ordered Hf0.875Ti0.125O2 [P1] | HSE06 | theoretical band gap with spin-orbit coupling: 4.74 eV
Cu3PSe3S [Cm] | HSE06 | energy of formation: -0.29 eV/atom
Fe6RhGe [P4/mmm] | r²SCAN | energy of formation: -0.06 eV/atom
ordered ZnTe0.2Se0.8 [I-4], temperature: 300 | r²SCAN | lattice thermal conductivity along c at 300 K by the Boltzmann equation in r2SCAN: 12.05 W/(m K)
scheelite-type lead molybdenum oxide | Boltzmann equation in r²SCAN | share of the lattice thermal conductivity that is tunnelling between modes at 300 K by the Boltzmann equation in r2SCAN: 24.49 % | ratio of the best direction's lattice thermal conductivity to the worst's at 300 K by the Boltzmann equation in r2SCAN: 1.13 | lattice thermal conductivity in its worst direction at 300 K by the Boltzmann equation in r2SCAN: 1.24 W/(m K) | mean width of the phonons, as a share of their frequency, at 300 K by the Boltzmann equation in r2SCAN: 4.65 % | mean lattice thermal conductivity at 300 K by the Boltzmann equation in r2SCAN: 1.35 W/(m K) | mean lattice thermal conductivity in r2SCAN at 300 K in grains of 20 nm: 1.04 W/(m K); vs experiment: thermal conductivity 1.5 W/(m K) (scheelite, single crystal, 298 K)
Y2B3C2 [Cmmm] | r²SCAN | resistivity at 300 K of a square wire 8 nm wide in r2SCAN, with any correction for spin-orbit coupling: 27.3 μΩ cm | Drude lifetime of the electrons at 300 K in r2SCAN, with any correction for spin-orbit coupling: 10.0 fs | phonon-limited resistivity at 77 K by Ziman's formula in r2SCAN, with any correction for spin-orbit coupling: 1.36 μΩ cm | plasma energy in r2SCAN, with any correction for spin-orbit coupling: 4.74 eV | rise of the phonon-limited resistivity with temperature at 300 K in r2SCAN, with any correction for spin-orbit coupling: 0.477 % per K | ratio of the highest to the lowest resistivity by direction: 1.93
dolomite-type MnSn(BO3)2 | r²SCAN+U | shear modulus: 73 GPa | Young's modulus: 189 GPa
kappa-Hf9Mo4B | r²SCAN+rVV10 | bulk modulus: 153 GPa
lithium calcium germanate (Li2CaGeO4) [I-42m], (100) surface | r²SCAN | surface energy: 1.15 J/m2
Al2SeS2 [I41md] | r²SCAN+rVV10 | bulk modulus: 34 GPa
Rh4ZnSi2 [P4/mmm] | r²SCAN, harmonic | lowest optical phonon at Γ (negative if imaginary) by r2SCAN: 121 cm⁻¹ | highest phonon at Γ without the LO shift by r2SCAN: 382 cm⁻¹ | lowest phonon among the waves that double the cell (negative if imaginary) by r2SCAN: 65 cm⁻¹ | most imaginary phonon (negative, or 0 if there is none) by r2SCAN: 0 cm⁻¹ | top of the phonon spectrum by r2SCAN: 382 cm⁻¹ | mean phonon frequency by r2SCAN: 218 cm⁻¹
(C5H6N5)2Cl2·H2O [P2/c] | HSE06+D3 | theoretical band gap: 4.53 eV
Ni2Sb3Te [Pm] | r²SCAN+rVV10 | density: 7.91 g/cm³ | energy above competing phases: 11 meV/atom | cohesive energy: 3.64 eV/atom | states at Fermi level: 0.42 per eV per atom
MnVO4 [Cmcm], temperature: 300 | Boltzmann equation in r²SCAN (remark: without scattering by spins) | mean lattice thermal conductivity in r2SCAN at 300 K: 6.68 W/(m K) | lattice thermal conductivity in its worst direction at 300 K by the Boltzmann equation in r2SCAN: 5.52 W/(m K) | ratio of the best direction's lattice thermal conductivity to the worst's at 300 K by the Boltzmann equation in r2SCAN: 1.32
Cu6Mn9O20 [Cm] | r²SCAN+U | largest atomic moment: 3.98 μB | magnetisation: 0.92 T | lead of parallel spins over the best other order: -38 meV per magnetic atom
CaCdZn2S4 [I-42m] | r²SCAN | lattice thermal conductivity along a at 300 K by the Boltzmann equation in r2SCAN: 4.97 W/(m K) | lattice thermal conductivity along b at 300 K by the Boltzmann equation in r2SCAN: 4.97 W/(m K) | lattice thermal conductivity along c at 300 K by the Boltzmann equation in r2SCAN: 3.58 W/(m K) | free path beyond which half of the heat is carried at 300 K by the Boltzmann equation in r2SCAN: 45.5 nm | mean lattice thermal conductivity with one isotope of each element at 300 K by the Boltzmann equation in r2SCAN: 4.59 W/(m K) | share of the heat-carrying phonons' scattering that is by four-phonon collisions at 300 K by the Boltzmann equation in r2SCAN: 11.3 %
AlGe [Pnnm] | r²SCAN | net moment: 0.00 μB/atom
spinel CdCr2O4 [Fd-3m], (100) surface | r²SCAN+U (remark: may be polar) | surface energy: 1.71 J/m2
CdGa4Sb4S [R3m], temperature: 900, bands: hse06, doping: 19 | Boltzmann transport at a constant relaxation time (r²SCAN's bands fitted to HSE06's, with spin-orbit coupling) | Seebeck coefficient with 10¹⁹ electrons per cm³ at 900 K from the bands alone: -188 μV/K | conductivity mass with 10¹⁹ electrons per cm³ at 900 K: 0.15 mₑ | complexity factor with 10¹⁹ electrons per cm³ at 900 K: 0.8 | peak power factor with electrons at 900 K for 10 fs: 36.5 μW/(cm K²) | peak power factor with electrons at 900 K for 10 fs along the best axis: 42.3 μW/(cm K²) | ratio of the best axis's peak power factor with electrons at 900 K to the worst axis's at that doping: 1.7
Lu4HfN4 [I4/m] | Eliashberg theory (on r²SCAN's linear response, with PBEsol's spin-orbit correction) | Sommerfeld coefficient γ in r2SCAN, with any correction for spin-orbit coupling: 7.39 mJ/(mol K²) | superconducting temperature by anisotropic Eliashberg theory in r2SCAN, with any correction for spin-orbit coupling: 0.3 K | electron-phonon coupling λ: 0.36 | superconducting temperature by isotropic Eliashberg theory in r2SCAN, with any correction for spin-orbit coupling: 0.2 K | London penetration depth without defects in r2SCAN, with any correction for spin-orbit coupling: 66 nm | coherence length without defects in r2SCAN, with any correction for spin-orbit coupling: 2567 nm
MgZr5N6 [C2/m] | r²SCAN+rVV10 | contrast of the reflectance between polarisations at 633 nm: 9 points
BeSO4·4H2O [I-4c2] | r²SCAN+rVV10 | net moment: 0.00 μB/atom
diamond-cubic germanium [Fd-3m] | r²SCAN with the gap of HSE06, with independent particles | film's extinction coefficient k at 193 nm: 3.02 | film's refractive index n at 193 nm: 1.13
HfNi2ZnAl4 [I4/mmm] | r²SCAN | energy of formation: -0.53 eV/atom